Computed values

Crystal; Case; Functional; Remark; Reacting Mo–O bond distance at the saddle point [angstrom]; Reacting F–Al bond distance at the saddle point [angstrom]; Reacting Mo–F bond distance at the saddle point [angstrom]; Reacting O–Al bond distance at the saddle point [angstrom]
a-Al₂O₃ (7.2 OH/nm²); "reaction MoF6 → MoF5* + F* at a full inhibitor layer of ethanol (bound by EtOH + OH* → C2H5O* + H2O; 5.4 per nm²), less one molecule per cell,, 1.11 nm² supercell"; r²SCAN+rVV10; "one patch of a glass that a learned potential made; the slab has a lower form"; 2.22; 1.71; 2.71; 2.07